First-principles data

At the transition-state theory with Eckart tunneling on PW6B95-D3(BJ)//ωB97X-D3(BJ) level, the bimolecular oxidative-addition reaction between MoBr₄(g) and CH₄(g) producing MoH(CH₃)Br₄(g) (remark: the same calculation in ωB97M-V missed its lab check on rates; needs a change of spin, so may be far slower; may be far slower at low pressure) shows a log10 of the singlet-channel high-pressure limiting rate coefficient in cm³ molecule⁻¹ s⁻¹ at 100 °C of -43.1, a log10 of the singlet-channel high-pressure limiting rate coefficient in cm³ molecule⁻¹ s⁻¹ at 200 °C of -36.7, a log10 of the singlet-channel high-pressure limiting rate coefficient in cm³ molecule⁻¹ s⁻¹ at 300 °C of -32.4 and a log10 of the singlet-channel high-pressure limiting rate coefficient in cm³ molecule⁻¹ s⁻¹ at 400 °C of -29.4.